{"compound": "Ba2CrMnO6", "space_group": "P-3m1", "system": "+2% biaxial strain in the (0001) plane", "method": "PBE", "net magnetic moment [μB/atom]": 0.37}
{"compound": "CrMn3Ge4", "space_group": "R3", "method": "PBE", "density of states within about 0.2 eV of the Fermi level [states/eV per atom]": 0.718, "spin polarisation near the Fermi level [%]": 22.02, "largest spin moment on one atom [μB]": 2.088}
{"compound": "CuPt-ordered Ga2PAs", "method": "GFN1-xTB (tight binding)", "energy relative to the P3m1 order with 33% unlike pairs [meV/atom]": -3.742}
{"compound": "CoHfO3", "space_group": "R-3", "method": "PBE", "theoretical band gap [eV]": 0.28}
{"compound": "GeSb2Se4", "system": "2D slab, uniaxial strain of +1% in the sheet plane, transverse to the shortest primitive vector", "method": "rev-vdW-DF2", "remark": "doubtful", "ionization energy [eV]": 5.06}
{"compound": "SnGeO4", "space_group": "C2/m", "system": "at the lattice parameters of SnSiO4", "method": "r2SCAN", "remark": "doubtful", "hole mass (harmonic mean over directions) [m_e]": 3.040}
{"compound": "MgZn3S4", "space_group": "P3m1", "system": "(0001) biaxial strain, ε = -0.75%", "method": "PBE", "energy relative to the unstrained cell [meV/atom]": 1.133, "mean in-plane stress, positive in tension [GPa]": -1.094}
{"compound": "rock salt caesium chloride", "system": "-2% uniaxial strain parallel to [110]", "method": "GW (G0W0 from PBE)", "theoretical band gap [eV]": 7.55, "measured": "unstrained CsCl (Pm-3m): band gap = 8.3 eV"}
{"compound": "Cd2SSe", "space_group": "P3m1", "system": "-3% biaxial strain in the (0001) plane", "method": "PBEsol", "remark": "without LO-TO splitting", "highest zone-center phonon frequency [cm-1]": 277}
{"compound": "Co4Al3Fe", "space_group": "P4/mmm", "system": "(100) biaxial strain, ε = +3%", "method": "rev-vdW-DF2", "net magnetic moment [μB/atom]": 0.67}
{"compound": "TiNiGeV", "space_group": "Pmn21", "method": "MS2", "remark": "doubtful: it includes the strain energy of another functional's geometry", "formation energy [eV/atom]": -0.37}
{"compound": "HfZrSnO6", "space_group": "P3m1", "method": "PBE0", "theoretical band gap [eV]": 4.59}
{"compound": "rhombohedral BaTiO3", "space_group": "R3m", "method": "rigid-ion Morse (force field)", "remark": "doubtful", "energy relative to the C2221 structure [meV/atom]": -29.95}
{"compound": "Rh5B4", "space_group": "P63/mmc", "system": "-0.5% uniaxial strain along [11-20]", "method": "PET-OMAD-S (machine-learned potential)", "energy relative to the unstrained cell [meV/atom]": 0.180, "uniaxial stress, positive in tension [GPa]": -1.088}
{"compound": "MnZnO2", "space_group": "P1", "method": "HSE06", "net magnetic moment [μB/atom]": 0.00}
{"compound": "Ga2NP", "space_group": "P3m1", "method": "PBE", "volume [Å³/atom]": 16.1}
{"compound": "GeSi9", "space_group": "R3m", "method": "PET-OMAD-S (machine-learned potential)", "formation energy [eV/atom]": 0.00}
{"compound": "PbZrBr6", "space_group": "P312", "method": "r2SCAN+D3(BJ)", "hole mass (harmonic mean over directions) [m_e]": 1.715}
{"compound": "Hf3TiN4", "space_group": "Pmm2", "method": "SCAN", "remark": "doubtful", "density of states within about 0.2 eV of the Fermi level [states/eV per atom]": 0.276}
{"compound": "HfWS3Se", "space_group": "P3m1", "system": "at the lattice parameters of ReWS3Se", "method": "HSE06", "theoretical band gap [eV]": 0.00}
{"compound": "SnSiO4", "space_group": "Cmmm", "system": "P = 2 GPa", "method": "MACE-MPA-0+D3(BJ) (machine-learned potential)", "remark": "without LO-TO splitting", "highest zone-center phonon frequency [cm-1]": 847}
{"compound": "Nb2O5", "space_group": "Cmmm", "method": "PBE", "hole mass (harmonic mean over directions) [m_e]": 2.098}
{"compound": "NaLi2Bi3S6", "space_group": "C2/m", "system": "(010) biaxial strain, ε = -1.5%", "method": "r2SCAN", "remark": "without LO-TO splitting", "highest zone-center phonon frequency [cm-1]": 268}
{"compound": "Ti2RuFe", "space_group": "P4/mmm", "method": "PBE", "remark": "doubtful", "density of states within about 0.2 eV of the Fermi level [states/eV per atom]": 0.343}
{"compound": "TiPtSe4", "space_group": "P-3m1", "method": "LDA", "remark": "doubtful: it includes the strain energy of another functional's geometry", "formation energy [eV/atom]": -0.74}
{"compound": "Ta2Si", "space_group": "I4/mcm", "method": "PBEsol", "density of states within about 0.2 eV of the Fermi level [states/eV per atom]": 0.553}
{"compound": "TiSiC2", "space_group": "P63mc", "method": "LDA", "volume [Å³/atom]": 11.4}
{"compound": "GeZr2O6", "space_group": "C222", "method": "HSEsol", "theoretical smallest direct gap [eV]": 6.170}
{"compound": "Sc3Ga2N5", "space_group": "C2/m", "method": "PBE", "hole mass (harmonic mean over directions) [m_e]": 0.461, "shear modulus (Hill average) [GPa]": 117.3, "Young's modulus (Hill average) [GPa]": 292.9}
{"compound": "ScAlN2", "space_group": "R3m", "method": "PET-OMat-S (machine-learned potential)", "volume [Å³/atom]": 12.7}
{"compound": "Zn4S3Te", "space_group": "P3m1", "method": "HSE06@PBE", "theoretical smallest direct gap [eV]": 1.107}
{"compound": "SbAlPAs", "space_group": "Pmm2", "method": "PBEsol", "lowest optical phonon at the zone centre (negative if imaginary) [cm⁻¹]": 85.00}